First-principles data

Compound; Symmetry; Theory; Electronic density of states near the Fermi level (within about 0.4 eV) [states/eV per atom]
Ge2PbC3; P3m1; PBEsol; 0.197